DFT results

We ran r²SCAN+U on orthorhombic FeGaO3 (Pna21) and found that its bulk modulus is 193 GPa. When it is measured, the bulk modulus is 226 GPa (Pc2_1n).